Task: estimate the DFT-PBEsol result for trigonal ordered Cs0.5Na0.5CdP [#164].
Answer: calculated E_g (direct) 0.432 eV

Task: estimate the rSCAN result for rhombohedral ordered Zn0.25Hg0.75S [#160] (remark: doubtful: it includes the strain energy of another functional's geometry).
Answer: enthalpy of formation -0.37 eV atom⁻¹

Q: What does r²SCAN+D3(BJ) give for triclinic SbClBr2 [#1]?
A: The volume is 34.8 A^3/atom.

Q: What does vdW-DF-cx give for KBrCl2 [R-3m]?
A: The average electron effective mass is 1.24 m_0.

Q: What does DFT-HSE06 give for monoclinic Ba2Cu3AgO4 [#12] (at p = 1.5 GPa)?
A: The lowest zone-center optical phonon frequency (negative if imaginary) is 40.17 cm⁻¹.

Q: What does r²SCAN+D3(BJ) give for HfSSe [P3m1] (remark: without LO-TO splitting)?
A: The maximum zone-center phonon frequency (no LO-TO splitting) is 322 cm⁻¹.

Q: What does HISS give for triclinic Mg6S2Te3Se [#1]?
A: The calculated band-gap energy is 3.54 eV.

Q: What does HSEsol give for LiCuInAlTe4 [I-4] (+3% uniaxial strain along [110])?
A: The calculated band-gap energy is 1.99 eV.

Q: What does DFT-PBEsol give for Pd2AgZn [Fm-3m]?
A: The enthalpy of formation is -0.30 eV atom⁻¹.

Q: What does HISS give for cubic RuPtGa2 [#225]?
A: The average DOS within approximately ±0.2 eV of the Fermi level is 0.239 states/eV per atom.

Task: estimate the LAK result for tetragonal CoCuAl2 [#123] (with the lattice vectors of TiCuAl2).
Answer: calculated band-gap energy 0.00 eV

Q: What does revPBE0 give for monoclinic aluminum niobate ((001) plane strained biaxially by -2%)?
A: The calculated E_g (direct) is 6.170 eV.

Q: What does DFT-HSE06 give for rhombohedral GaTlF6 [#148]?
A: The calculated E_g (direct) is 4.975 eV.

Task: estimate the vdW-DF result for HgP2 [P63/mmc] (at 2 GPa) (remark: doubtful: it relaxed to a cell whose proportions differ from the given one's by over 8%).
Answer: lowest zone-center optical phonon frequency (negative if imaginary) 17.28 cm⁻¹

Task: estimate the HSE12s result for cubic CuHf3N4 [#221].
Answer: volume 11.2 A^3/atom

Task: estimate the DFT-r2SCAN result for tetragonal ordered Hg0.2Zn0.8S [#82] ((001) plane strained biaxially by -0.8%).
Answer: energy relative to the unstrained structure 0.689 meV atom⁻¹ and half-trace of the in-plane stress tensor (compression negative) -0.674 GPa

Q: What does optB86b-vdW give for cubic nickel disilicide [#225] (remark: without LO-TO splitting)?
A: The maximum zone-center phonon frequency (no LO-TO splitting) is 317 cm⁻¹.

Q: What does DFT-PBEsol give for AgSn5 [Cmmm]?
A: The volume is 24.7 A^3/atom.

Q: What does DFT-HSE06 give for Ga3AlAs2Sb2 [P3m1]?
A: The enthalpy of formation is -0.35 eV atom⁻¹.

Q: What does DFT-HSE06 give for monoclinic MgHg3RhNi [#12] (at p = 12 GPa) (remark: without LO-TO splitting)?
A: The maximum zone-center phonon frequency (no LO-TO splitting) is 368 cm⁻¹.

Task: estimate the DFT-PBEsol result for monoclinic CsBeBrCl2 [#9] (uniaxial strain ε = -2.4% along [100]).
Answer: volume 30.7 A^3/atom

Task: estimate the DFT-r2SCAN result for trigonal LiHgBiF6 [#143].
Answer: C13 61.73 GPa, C33 134.2 GPa, C44 38.51 GPa, Poisson's ratio (Voigt–Reuss–Hill average) 0.327, longitudinal acoustic velocity (polycrystalline average) 3.758 km/s and polycrystalline transverse sound velocity 1.905 km/s

Task: estimate the r²SCAN+SOC result for cubic Pt3Rh [#221].
Answer: volume 14.9 A^3/atom

Task: estimate the r²SCAN+rVV10 result for cubic trichromium silicide [#223].
Answer: average DOS within approximately ±0.2 eV of the Fermi level 0.647 states/eV per atom

Q: What does DFT-HSE06 give for rhombohedral PbBi2ZrO6 [#146] (remark: without LO-TO splitting)?
A: The maximum zone-center phonon frequency (no LO-TO splitting) is 619 cm⁻¹.

Task: estimate the optB86b-vdW result for rhombohedral InScO2 [#166].
Answer: enthalpy of formation -1.82 eV atom⁻¹

Q: What does PBEsol+SOC give for tetragonal Fe2RuCd3 [#123]?
A: The average DOS within approximately ±0.2 eV of the Fermi level is 0.840 states/eV per atom, the max. atomic spin moment m_s is 2.599 Bohr magnetons and the highest atom-resolved orbital moment m_L in absolute value is 0.127 Bohr magnetons.

Q: What does MN12-SX give for RhAsSe [P213] (-1.5% biaxial strain in the (111) plane)?
A: The calculated E_g (direct) is 2.211 eV.

Task: estimate the r²SCAN+rVV10 result for rhombohedral Sn3TeSe5 [#146] ((0001) plane strained biaxially by +1.5%) (remark: without LO-TO splitting).
Answer: maximum zone-center phonon frequency (no LO-TO splitting) 233 cm⁻¹

Task: estimate the DFT-PBEsol result for orthorhombic Eu2CdBi2 [#36].
Answer: enthalpy of formation -0.73 eV atom⁻¹

Q: What does PET-OMAD-S (machine-learned potential) give for monoclinic MgPt2Si2 [#12]?
A: The G_Hill is 47.69 GPa, the modulus of elasticity (Hill average) is 128.1 GPa, the Poisson's ratio (Voigt–Reuss–Hill average) is 0.343, the longitudinal acoustic velocity (polycrystalline average) is 4.563 km/s, the polycrystalline transverse sound velocity is 2.233 km/s and the elastic Debye temperature θ_D is 294.2 K.

Q: What does DFT-r2SCAN give for tetragonal BaMgSnSe4 [#125] (remark: without LO-TO splitting)?
A: The maximum zone-center phonon frequency (no LO-TO splitting) is 319 cm⁻¹.